DFT results

At the PBEsol ΔSCF on r²SCAN+rVV10 geometries level, a surface Zr atom (bonded to 6 O, and to N of the adsorbate; 0.8 Å below the adsorbate-free surface's top heavy atom) beside intact adsorbed SiMe2(NMe2)2 on bare monoclinic ZrO2(-111) (coverage 0.75 per nm²) (remark: its lab check passed, but had no case like this; less sure for a transition metal in a compound) shows a zirconium 3d5/2 core-electron binding energy shift (ΔCEBE) from the same level in the substrate of -0.15 eV.
At the HSE06 ΔSCF on r²SCAN+rVV10 geometries level, a Zr atom (in C4H12N2Zr; bonded to 2 N, and to 2 O of the surface) of the adsorbed product of the step O-H* + O-Zr(NMe2)3* → (O)2Zr(NMe2)2* + HNMe2 (earlier: Zr(NMe2)4 binds at O-H and loses NMe2 as HNMe2) on amorphous SiO2 with 4.1 OH groups/nm² (θ = 0.69 nm⁻²) (remark: not checked against measurements; one small patch, and a learned potential made the glass; the surface is metastable, as it has a lower form; the product may have lower forms; less sure for a transition metal in a compound) shows a core-level Zr 3d5/2 binding-energy shift (relative to Zr bonded to 4 N in gaseous Zr(NMe2)4) of 1.56 eV.